DFT results

one Pb atom on a perfect, vacancy-free 1T-SnS2 ML sheet (freestanding)
functional: r2SCAN+rVV10
remark: this method missed its lab check; may not be converged; the highest hop lies on one face, not in the crossing
transition-state energy relative to the isolated atom, for passage through the sheet: -0.27 eV
energy relative to bulk Pb at the transition state for passing through: 2.83 eV